Calculated properties

## ordered Hf0.5Ti0.5NCl in P21/m, #11
r2SCAN+rVV10 results
theoretical VBM–CBM gap: 1.74 eV

## PbS in P-62m, #189
GGA-PBE results
net spin moment: 0.00 μB/atom

## Na5Ni3F18 in C2, #5
r2SCAN+U results
V/N: 13.1 Å³/atom

## Tl2MnSnSe4 in I-42m
HSE06 results
theoretical min. direct gap: 1.04 eV